lithium cobalt gallium oxide (LiCo2GaO4) (I-42m) by PBEsol+SOC => calculated Eg (direct) 0.567 eV
Ag2InLi3At6 (P31m) by HSE => calculated Eg (direct) 3.001 eV, harmonic mean of the directional hole effective masses 1.427 mₑ